Compound, Case, Theory, Remark, "Molecular adsorption energy, E(surface + molecule) − E(surface) − E(molecule) [eV]"
clean Cu(111), "trimethylaluminium adsorbed on a full inhibitor layer of acetic acid (bound by AcOH → C2H3O2* + ½ H2; 6.7 per nm²), A = 1.48 nm² per cell", optB88-vdW//r2SCAN+rVV10, not checked against measurements, -0.48
OH-terminated amorphous SiO2 (4.1 OH nm⁻²), "B2H6 adsorbed, A = 1.45 nm² per cell", r2SCAN+rVV10, not checked against measurements; one patch of a glass that a learned potential made; the slab has a lower form, -0.38
bare Mo(110), "Mo(CO)6 adsorbed on a full inhibitor layer of butyl(dimethylamino)dimethylsilane (bound by SiMe2(nBu)(NMe2) → SiC8H20N* + ½ H2; 2.0 per nm²), 1.54 nm² cell", optB88-vdW//r2SCAN+rVV10, not checked against measurements, -0.68
bare W(110), "MoCl5 adsorbed on a full inhibitor layer of butanethiol (bound by BuSH → C4H9* + S* + ½ H2; 2.7 per nm²), 1.48 nm² cell", r2SCAN+rVV10, "not checked against measurements; the inhibitors move aside, over an unknown barrier", -4.54
OH-terminated amorphous Al2O3 (7.2 OH nm⁻²), "tricarbonyl(trimethylenemethane)ruthenium adsorbed on a full inhibitor layer of acetylacetone (enol) (bound by Hacac + OH* → C5H7O2* + H2O; 3.6 per nm²), A = 1.11 nm² per cell", HSE06-D3(BJ)//r2SCAN+rVV10, not checked against measurements; one patch of a glass that a learned potential made; the slab has a lower form, -0.58
OH-terminated amorphous TiO2 (4.1 OH nm⁻²), "dicarbonyl(methylcyclopentadienyl)(nitrosyl)molybdenum adsorbed, A = 1.46 nm² per cell", rev-vdW-DF2//r2SCAN+rVV10, not checked against measurements; one patch of a glass that a learned potential made, -0.80
bare Ir(111), "aniline adsorbed, 1.02 nm² cell", rev-vdW-DF2//r2SCAN+rVV10, this method missed its lab check on desorption, -2.41
clean Ru(0001), "trichloro(propyl)silane adsorbed, A = 1.01 nm² per cell", RPBE//r2SCAN+rVV10, not checked against measurements, 0.74
amorphous HfO2 with 6.7 OH per nm², "tetrakis(dimethylamido)hafnium adsorbed on a full inhibitor layer of chlorotrimethylsilane (bound by SiMe3Cl + H* → SiC3H9* + HCl; 2.5 per nm²), 1.19 nm² cell", rev-vdW-DF2//r2SCAN+rVV10, not checked against measurements; one patch of a glass that a learned potential made, -0.73
non-crystalline Si3N4 with 4.3 surface NH2 and 4.3 surface NH per square nanometer, "tetrakis(dimethylamido)hafnium adsorbed on a full inhibitor layer of 1,2,4-triazole (bound by triazole + NH2* → C2H2N3* + NH3; 3.4 per nm²), A = 1.16 nm² per cell", HSE06-D3(BJ)//r2SCAN+rVV10, not checked against measurements; one patch of a glass that a learned potential made; the slab has a lower form, -1.12
Si(110):H with one Si–H bond per top-layer atom, "AsH3 adsorbed, A = 1.25 nm² per cell", HSE06-D3(BJ)//r2SCAN+rVV10, not checked against measurements, -0.23
"TiN(111) capped by 1 ML O in the next-layer N positions, with one in three O bearing H", "bis(ethylcyclopentadienyl)ruthenium adsorbed, A = 0.93 nm² per cell", optB88-vdW//r2SCAN+rVV10, not checked against measurements; crowded by its periodic images, -1.44
clean Pt(111), "tricarbonyl(trimethylenemethane)ruthenium adsorbed on a full inhibitor layer of bis(dimethylamino)dimethylsilane (bound by SiMe2(NMe2)2 → SiC6H17N2* + ½ H2; 1.2 per nm²), A = 1.67 nm² per cell", r2SCAN+rVV10, not checked against measurements, -2.28